DD-r2SCANH with spin-orbit coupling run on O8 Si1 Zr3 (space group I-42m) finished: calculated bandgap = 6.48 eV
DFT-HSE06 run on Ca3In2Si3O12 (space group Ia-3d) finished: calculated bandgap = 5.67 eV
r2SCAN+rVV10 run on As3 Cs4 Ni6 Sb3 (space group P-6m2) finished: calculated bandgap = 0.00 eV
DFT-r2SCAN run on B2 N1 S1 Sc3 (space group R3m) finished: calculated bandgap = 0.00 eV